DFT results

According to r2SCAN+rVV10, the (010) AgCdInS3 surface (Cc, no. 9) has an E_vac − E_VBM (semilocal DFT) of 5.99 eV and an electron affinity (semilocal DFT) of 4.91 eV.
According to DFT-r2SCAN, the (001) Ca3VN3 surface (Cmcm, no. 63) (atoms: as cut) has an E_vac − E_VBM (semilocal DFT) of 3.37 eV and an electron affinity (semilocal DFT) of 2.31 eV.